At the HSE06, on the structure from r2SCAN+rVV10 level, SiS (Cmc2_1, #36) shows a HSE06 electronic dielectric constant of 5.99.
According to Boltzmann equation in r2SCAN+U, double perovskite Ba2MnMoO6 has an off-diagonal share of the phonon thermal conductivity at 300 K in an r2SCAN+U BTE calculation of 9.82 % and a r2SCAN+U BTE mode-averaged phonon linewidth normalized by frequency at 300 K of 2.88 %.
According to DFT-HSE06, Rb2AgScCl6 (Fm-3m) has a calculated minimum vertical gap between the valence and conduction bands of 4.88 eV.
At the DD-r2SCANH level, VBO4 (C222_1, #20) shows an E_g^dir − E_g (DD-r2SCANH) of 0.14 eV.
At the phonons at Γ and the response to a field (r2SCAN+rVV10) level, TlSe-type TlInSe2 shows a zero-frequency dielectric constant ε(0) given to AMSET of 29.1 and an effective polar optical phonon energy of 12 meV.
According to r2SCAN+D4, AlSiTe3 (P-31m) has a κ_ph,a (300 K, r2SCAN BTE) of 6.55 W/mK, a component of the lattice thermal conductivity tensor along b at 300 K (DFT-r2SCAN, BTE) of 6.55 W/mK, a c-axis phonon thermal conductivity κ_ph at T = 300 K (Boltzmann transport equation, r²SCAN meta-GGA) of 1.02 W/mK, a four-phonon scattering fraction for heat-carrying modes at 300 K from the Boltzmann transport equation with r2SCAN of 7.1 %, a phonon MFP at 50% of cumulative κ_L at 300 K from the Boltzmann transport equation with r2SCAN of 56.4 nm and an isotopically pure average lattice thermal conductivity at 300 K (r2SCAN, BTE) of 4.84 W/mK.
At the Boltzmann equation in the hybrid HSE06 level, perovskite DyGaO3 shows a relative weight of the Wigner coherence term in κ_lat at 300 K (BTE with the HSE06 hybrid functional) of 8.04 %, a lattice thermal conductivity anisotropy ratio κ_max/κ_min at 300 K (BTE, HSE06) of 1.10, a lattice contribution to the thermal conductivity at 300 K, minimized over direction (Boltzmann equation, HSE06 hybrid functional) of 6.16 W/mK, an average phonon linewidth-to-frequency ratio at 300 K from the Boltzmann transport equation with HSE06 of 2.33 %, a direction-averaged lattice thermal conductivity κ_lat at 300 K from the HSE06 phonon BTE of 6.46 W/mK and an orientation-averaged phonon thermal conductivity at 300 K for a crystallite size of 20 nm, calculated with the HSE06 hybrid functional of 2.86 W/mK.
At the r2SCAN+rVV10 level, SnTe2(10-13) surface (P-3m1, #164) shows a surface energy per unit area of 0.28 J/m^2.
At the DFT-HSE06 level, La2SbS5 (Pbam) shows a calculated minimum vertical gap between the valence and conduction bands of 0.85 eV, a ρ_calc of 5.10 g cm⁻³ and an energy above the convex hull of competing phases of 29 meV atom⁻¹.
According to DFT-HSE06, MnN (R3m) has a magnetic moment of 0.00 μ_B/atom.
At the DFT-r2SCAN level, 4H-CdTe shows a magnetic moment of 0.00 μ_B/atom.
According to Ziman's formula (on r2SCAN's electron-phonon coupling, with PBEsol's spin-orbit correction), Zr10NiSnSb4 (I422, #97) has a d ln ρ_e-ph/dT at T = 300 K (r2SCAN, SOC-corrected where applicable) of 0.356 % per K.
According to DFT-r2SCAN, the (01-15) surface of Sr2Pd3In (R-3m) has an E_vac − E_F of 2.95 eV.
At the r2SCAN, from the optical spectrum level, Hf3Ni2Si3 (Cmcm, #63) shows a free-carrier plasma frequency ω_p of 3.35 eV.
At the DFT-HSE06 level, ordered Mg0.5Zn0.5S (P-4m2, #115) shows a HSE06 lattice thermal conductivity in the a direction at 300 K from the phonon BTE of 18.77 W/mK, a lattice thermal conductivity along the b axis at 300 K from the Boltzmann transport equation with HSE06 of 18.77 W/mK, a lattice thermal conductivity along the c axis at 300 K (BTE, HSE06) of 14.97 W/mK, a HSE06 BTE mean free path Λ_50 at 50% thermal conductivity accumulation at 300 K of 91.5 nm, an average lattice thermal conductivity without isotope scattering at 300 K from the Boltzmann transport equation using HSE06 of 18.46 W/mK and a τ_4ph⁻¹/τ_tot⁻¹ for heat-carrying phonons at T = 300 K (HSE06, Boltzmann equation) of 9.2 %.
According to DFT-HSE06, Ag2GaBO4 (Pc, #7) has a calculated minimum vertical gap between the valence and conduction bands of 2.38 eV.
At the DFT-HSE06 level, Mg2In2S5 (P-3m1, #164) shows a calculated minimum vertical gap between the valence and conduction bands of 2.09 eV.
At the r2SCAN+rVV10 level, InGa3Te4 (P63mc) shows a lattice contribution to the thermal conductivity at 300 K, maximized over direction (Boltzmann equation, r2SCAN functional) of 11.80 W/mK.
According to DFT-r2SCAN, CeRhAl4Si2(001) surface (P4/mmm, #123) has an E_vac − E_F of 3.20 eV.
According to r2SCAN+rVV10, Li3Zn2Sn4(0001) surface (P6_3/mmc, #194) has a surface energy per unit area of 0.71 J/m^2.
According to r2SCAN+rVV10, Pd6HgTe2 (I-4m2) has a volume per atom of 19.5 A^3/atom.
At the G0W0 from r2SCAN, before the exciton level, chalcopyrite CdSiAs2 (I-42d) shows a calculated fundamental gap from G0W0 without electron–hole interaction of 1.49 eV.
According to r2SCANh, AgGeSiP3 (Cm, #8) has a volume per atom of 20.0 A^3/atom.
According to AMSET without the carriers' screening of phonons (r2SCAN's bands fitted to HSE06's, with spin-orbit coupling), ordered SnTe0.25S0.75 (Pm, #6) has an AMSET thermopower at 600 K for 10¹⁹ cm⁻³ hole doping of 324 μV K⁻¹, a Fröhlich scattering rate for holes in the pristine material at 600 K of 106.3 per ps, a POP share of the total hole scattering rate at 600 K (pure crystal) of 87 % and a p-type conductivity at p = 10¹⁹ cm⁻³ and 600 K (AMSET) of 53 S/cm.